BeSe (110) with a Nb5Se4 (110) overlayer; r2SCAN+rVV10 with HSE06 band edges (remark: this method failed a lab check: a barrier's change between two metals on one substrate); electron barrier: 0.950 eV; hole barrier: 2.39 eV
InAs/In0.25Al0.75As0.75Sb0.25 heterojunction on a (001) InAs0.625P0.375 substrate; HSE06 with spin–orbit coupling; electron barrier from the first layer into the second: 1.02 eV; hole barrier from the first layer into the second: 0.0523 eV; calculated first layer's gap: 0.312 eV; calculated second layer's gap: 1.38 eV